ordered Si0.5Ge0.5 in R-3m / GGA-PBEsol / volume: 21.3 Å3/atom
F6 Rb2 Se1 in Fm-3m / PET-MAD-S 1.6 (machine-learned potential) / formation energy from the elements: -2.41 eV atom⁻¹
Al4 As3 In3 P4 in R3m / r²SCAN / volume: 23.7 Å3/atom
Ge1 Pt3 Y1 in P4mm / PET-MAD-S 1.6 (machine-learned potential) / volume: 18.7 Å3/atom
anatase-type SnO2 in I41/amd / LDA / energy difference ΔE with respect to the Cc phase: -371.4 meV per atom
Hg2ZnSeTe2 in Imm2, -2.4% uniaxial strain along [100] / Stillinger-Weber (force field) / volume: 29.6 Å3/atom
Al3 Pd1 Sr2 in P-6m2 / vdW-DF2 / volume: 28.1 Å3/atom
O4 Sc2 Zn1 in R3m / r²SCAN+D3(BJ)-ATM (remark: without LO-TO splitting) / highest Γ-point phonon frequency: 669 cm-1
Au2 Ge2 Sc1 Y1 in P3m1, (0001) biaxial strain, ε = -0.8% / GGA-PBEsol (remark: doubtful: the average over energy may be far from the value at the Fermi level itself, and can even change the other way) / average DOS within approximately ±0.2 eV of the Fermi level: 0.323 states/eV per atom
Mg1 S1 Se1 Te2 Zn3 in Pm / r²SCAN / formation energy from the elements: -0.79 eV atom⁻¹
Co1 Pt3 in Pm-3m, (001) biaxial strain, ε = +1.5% / r²SCAN (remark: without LO-TO splitting) / highest Γ-point phonon frequency: 196 cm-1
ordered VI1.25Br0.75 in Cm / MACE-MPA-0+D3(BJ) (machine-learned potential) (remark: not the ground state) / bulk modulus B: 18 GPa